DFT results

Compound  Symmetry  Method  Bulk modulus [GPa]
rhombohedral I2Pb2Te  R-3m  optB88-vdW  19
In7P2As3Sb2  R3m  PBEsol  53
monoclinic GeHf3O8  P2/m  r2SCAN  237
cubic GeInNi  F-43m  optPBE-vdW  83